Calculated properties

crystal  symmetry  case  theory  remark  result
gaseous SiH(OEt)  -  name: ethoxohydridosilicon  binary-encounter-Bethe (BEB) theory on G0W0 levels//ωB97X-D3(BJ)  not checked against measurements  electron-impact ionization rate coefficient (Maxwellian electrons, kT = 2 eV) 4e-16 m³/s; electron-impact ionization rate coefficient (Maxwellian electrons, kT = 3 eV) 2.9e-15 m³/s; electron-impact ionization rate coefficient (Maxwellian electrons, kT = 5 eV) 1.7e-14 m³/s; electron-impact ionization rate coefficient (Maxwellian electrons, kT = 10 eV) 8.3e-14 m³/s
β-Ga<sub>2</sub>O<sub>3</sub> film (C2/m phase, (100) orientation, free-standing, 6 cation layers)  -  hkl referred to a 12.2×3.0×5.8 Å cell, p(2×1) surface cell, clean surfaces, 2 Mg substituting Ga and 1 O vacancy per 35 Å², dopants in the topmost cation layer  r2SCAN+rVV10  this method missed its lab check  segregation energy from the film's middle (negative if favorable) -0.376 eV per Mg
amorphous In-Ga oxide (In:Ga = 1:2)  -  14 O atoms (those within 4 Å of the defect) at an O vacancy (charge +2; the missing O was bonded to 3 Ga; nearest metals Ga at 1.9 Å, Ga at 2.2 Å, Ga at 2.6 Å, In at 2.8 Å and Ga at 3.1 Å)  DFT (r2SCAN)  not checked against measurements; a learned potential made the glass; includes a lasting rearrangement of the glass; without the cell's charged background, about 0.2 eV higher per unit of positive charge  mean initial-state O 1s binding-energy shift (relative to the same atoms without the defect) 0.03 eV
added Rh atom in a-SrTiO<sub>3</sub>  -  +3 charge state, Fermi level at the middle of the gap, averaged over supercells using the most stable site in each  PBEsol on r2SCAN geometries  not checked against measurements; a learned potential made the glass  solution energy (against bulk Rh) 2.17 eV; solution energy (against a free Rh atom) -4.51 eV
an interstitial N2 molecule in amorphous Ga-Zn oxide (Ga:Zn = 1:5)  -  mean over sites beside voids  hybrid DFT (HSE06)  a learned potential made the glass; not checked against measurements; a lower hop is often missed; one hop doesn't show how mobile it is  lowest single-hop barrier (charge 0, N2 moves to another place) 1.52 eV
interstitial hydrogen in amorphous indium gallium zinc oxide (In:Ga:Zn = 2:2:1)  -  realization no. 3 of the 168-atom cell  HSE06 + transition-state theory with r2SCAN prefactors  a learned potential made the glass; the activation energy is too high, to judge by measurements  log10 of the defect's diffusivity in cm²/s (at 100 °C, Fermi level at the conduction band minimum, with trapping at charge -1) -18.2; log10 of the defect's diffusivity in cm²/s (at 200 °C, Fermi level at the conduction band minimum, with trapping at charge -1) -14.8
(100) face of germanium in the 2×1 reconstruction, with each dimer passivated by one OH and one H and OH confined to one side of the row  -  etch step (*Ge)2(*GeH)Ge(OH) + HF(g) → (*Ge)2GeF(OH) + *GeH2 (HF breaking the Ge-Ge dimer bond), Ge site (starting bonds O 1.80, Ge 2.44, Ge 2.45, Ge 2.51 Å) whose 2.51 Å bond is broken, cell area 1.28 nm²  r2SCAN+rVV10  this method missed its lab check on barriers  activation barrier (from the adsorbed state) 1.75 eV; transition-state energy (relative to the separated reactants) 0.93 eV; reverse barrier 1.52 eV
first intermediate in the aqueous cleavage of the Sc-O bond of Sc(OH)2(H2O)-OSi(OH)3 (a cluster model of a silicate of Sc) by H2O2 (keeping its O-O bond)  -  3 further explicit waters, etchant at 1 mol/L, a path on which the metal first binds the new group; at this point: with the bond whole and a new group other than water on the metal  ωB97M-V/SMD//B3LYP-D4  -  Sc-O Wiberg bond order (bond to the leaving group) 0.57; intrinsic atomic orbital charge on the central Sc 1.35 e; intrinsic atomic orbital charge on the leaving O -1.00 e
NO bound to hydroxylated monoclinic HfO<sub>2</sub>(001), areal density of bridging OH 7.6/nm²  -  molecular adsorption, coverage 0.95 nm⁻²  r2SCAN+rVV10  -  deformation energy of the surface 0.06 eV; deformation energy of the adsorbate 0.00 eV; interaction energy of the deformed adsorbate and surface -0.57 eV; nonlocal dispersion term of the adsorption energy -0.15 eV; zero-point energy change on adsorption 0.05 eV; highest harmonic wavenumber of the adsorbate 1915 cm-1
initially bare MgO(100), then modified (O replaced by 2 F: 5.7 per nm²)  -  recoil ejection of Mg from the surface, kick along the outward normal to the Mg atom, which has 3 Mg-O and 2 Mg-F bonds to the surface and lies 2.27 Å below the highest atom, 1.41 nm² cell at 0 K, one trajectory after a recoil of 13.92 eV  r2SCAN molecular dynamics  -  magnetic moment within the Mg's atomic spheres (at 5.19 fs) 0.00 μB; magnetic moment within the Mg's atomic spheres (at 10.67 fs) 0.00 μB; magnetic moment within the Mg's atomic spheres (at 15.71 fs) 0.00 μB; magnetic moment within the Mg's atomic spheres (at 22.75 fs) 0.00 μB; magnetic moment within the Mg's atomic spheres (at 31.33 fs) 0.16 μB; magnetic moment within the Mg's atomic spheres (at 39.81 fs) 0.21 μB
non-crystalline In–Ga–Zn oxide with [In]:[Ga]:[Zn] = 10:1:1  -  O atom (bonded to 3 In and 1 Zn; 3.37 Å from the defect) at an O vacancy holding one H (charge -1; as H on metal; the missing O was bonded to 3 In and 1 Zn; nearest metals In at 2.1 Å, In at 2.1 Å, Zn at 2.2 Å, In at 2.6 Å and Zn at 3.7 Å)  DFT (r2SCAN)  such values missed their lab check; a learned potential made the glass; it may ionize in a larger cell; metals trap two of the electrons, and in HSE06 such forms are almost never as stable as charge +1  quadrupole coupling C_Q of ¹⁷O 2.93 MHz; field-gradient asymmetry η 0.78
reaction Si2Cl6* → 2 SiCl3* on Ni-terminated δ-Ni2Si(100) (axes b < a < c) precovered with 1.9 PF3 per nm²  -  lateral cell area: 1.05 nm²  optB88-vdW//rev-vdW-DF2  the same calculation in rev-vdW-DF2 missed its lab check on clean surfaces' barriers; close to its periodic image, so may depend on the cell's size; only an estimate, as no saddle converged; the clean surface's value is doubtful  energy of the transition state less that on the clean surface, both relative to the gas 0.20 eV
non-crystalline In–Ga–Zn oxide with [In]:[Ga]:[Zn] = 1:1:4  -  O atom (bonded to 1 In and 2 Zn; 2.73 Å from the defect) at interstitial H (charge -1; as a hydroxyl; nearest metals Zn at 2.5 Å, Zn at 2.5 Å, Zn at 2.5 Å, Zn at 2.8 Å and Ga at 3.2 Å)  DFT (r2SCAN)  such values missed their lab check; a learned potential made the glass; it may ionize in a larger cell; metals trap two of the electrons, and in HSE06 such forms are almost never as stable as charge +1  quadrupole coupling C_Q of ¹⁷O 3.95 MHz; field-gradient asymmetry η 0.85
ordered Hf<sub>0.5</sub>Zr<sub>0.5</sub>O<sub>2</sub>  #7  carbon–tungsten defect pair (C<sub>O</sub>–W<sub>Hf</sub>), polar orthorhombic phase, Hf and Zr in alternate (001) planes, charge -1, at a 3-fold site of O, C1 symmetry, local vibrational mode: the only one, mainly a stretch of W-C  RPBE at r2SCAN's lattice  its lab check passed, but had no case like this  harmonic wavenumber 1002 cm-1
6-layer WSe<sub>2</sub> in the AbA CaC AbA BcB CaC AbA stacking sequence  -  site order: bottom to top, uppercase = anion  r2SCAN+rVV10  not checked against measurements  interlayer binding energy (per interface) 21.92 meV/Å²
bromine-terminated Si(001)-2×1 surface  -  neutral Ga atom on Si's site, lateral cell area of 2.36 nm²  HSE06-D3(BJ)//r2SCAN+rVV10  r2SCAN+rVV10 missed its lab check; its electronic state is in doubt  segregation energy from the ninth atomic layer to the sixth atomic layer (negative if favourable) -0.02 eV; segregation energy from the ninth atomic layer to the top atomic layer, with that site's Br gone to the gas as ½ Br2 (negative if favourable) 0.96 eV
reactant complex of the gas-phase abstraction Ni(tmeda)Cl2 + Cl → Ni(CH3N(CH2)CH2CH2N(CH3)CH3)Cl2 + HCl  -  doublet; tmeda: tetramethylethylenediamine  ωB97X-D3(BJ)  spin-contaminated  entropy at 298 K and 1 bar relative to the separated reactants -150.9 J/(mol K); Ni-Cl distance (additional bond between the two reactants) 2.16 Å; Ni-Cl Mayer bond order (additional bond between the two reactants) 0.91; total Hirshfeld charge on the first reactant's atoms 0.20 e; net spin population on the first reactant's atoms 1.10
bare W(110)  -  C atom (bonded to 2 H and 2 C; C-C 1.51 to 1.52 Å) of intact adsorbed BuSH, coverage 0.88 per nm²  RPBE ΔSCF on r2SCAN+rVV10 geometries  not checked against measurements; at best metastable, as a reacted form is lower  core-level C 1s binding-energy shift (relative to C bonded to 2 H and 2 C in gaseous BuSH, 1.52 and 1.53 Å from its heavy neighbours, after adding the adsorbate-free surface's work function) -0.98 eV
a 6-layer stack of WS2 in AbA BcB CaC AbA CaC BcB stacking  -  sites lettered from the bottom, anions in capitals  r2SCAN+rVV10  not checked against measurements  valence band maximum relative to the vacuum above (at Γ) -5.238 eV; share of the valence band maximum on layer 1 from the bottom 1 %; share of the valence band maximum on layer 2 from the bottom 8 %; share of the valence band maximum on layer 3 from the bottom 27 %; share of the valence band maximum on layer 4 from the bottom 40 %; share of the valence band maximum on layer 5 from the bottom 21 %
In substituting for Ir in amorphous Ir<sub>45</sub>Ta<sub>55</sub>  -  mean across local environments, one per site  DFT (r2SCAN)  not checked against measurements; a learned potential made the glass; only 2 sites gave a value  substitution energy (against bulk In and bulk Ir) 1.59 eV
unsupported (101) nanosheet comprising 6 cationic layers of t-HfO<sub>2</sub> (P42/nmc)  -  indexing cell: 3.6 × 3.6 × 5.2 Å, surfaces: bare, defects per 45 Å² cell: 1 Ba_Hf and 1 V_O, dopant position: outermost cation layer  r2SCAN+rVV10  not checked against measurements; the doped film is only metastable  mean change on doping in the bond vectors of cation layer 1 (counted from the face near the dopants) 0.61 Å; mean change on doping in the bond vectors of cation layer 2 (counted from the face near the dopants) 0.25 Å; mean change on doping in the bond vectors of cation layer 3 (counted from the face near the dopants) 0.07 Å; mean change on doping in the bond vectors of cation layer 4 (counted from the face near the dopants) 0.02 Å; mean change on doping in the bond vectors of cation layer 5 (counted from the face near the dopants) 0.01 Å; mean change on doping in the bond vectors of cation layer 6 (counted from the face near the dopants) 0.01 Å
β-Si<sub>3</sub>N<sub>4</sub>  #176  hafnium–vacancy defect pair (Hf<sub>Si</sub>–V<sub>N</sub>), charge -2, spin 1/2, on the N site with 3 Si at a mean 1.74 Å, about Cs symmetry, nucleus: Si with 3 N at 1.80 to 1.82 Å, 2.62 Å from the atom with the most spin, mean of 2 alike  PBEsol on HSE06 geometries  -  net spin on the atom (in its Voronoi cell) 0.097 electrons
defect-free single crystal of CsCl-type RuAl  -  loaded normal to the (111) plane at 0 K, laterally constrained and unsheared, in its minimal cell (no slip allowed)  RPBE  not checked against measurements  ideal tensile strength (the highest normal stress) 28.2 GPa
WN  #221  interstitial argon diffusion, resting configuration: Ar substitutes for N and expels it, in Ar gas at 1 bar, ideal dilute solution without compound formation  RPBE + harmonic transition-state theory on rescaled r2SCAN geometries and vibrations  not checked against measurements; the lowest interstitial has a host atom off its site, which may take a high barrier to reach; in the undisturbed crystal it would dissolve less, bind to vacancies much more strongly and perhaps move faster; the small cell strains the interstitial, raising its energy; one saddle of the network is mostly a move of host atoms, with an assumed prefactor; a lower path may have been missed; reaching this path from the most stable site may cost more  log10 of the permeability in atoms/(m s) (100 °C) -160.3; log10 of the permeability in atoms/(m s) (400 °C) -82.1; log10 of the permeability in atoms/(m s) (800 °C) -45.9